We ran DFT (PBEsol) on orthorhombic tungsten phosphide WP2 (Cmc21) and found that its E_form is -0.5 eV/atom.

We ran DFT-LDA on CuSnAl (Fmmm) and found that its E_form is 0.1 eV/atom.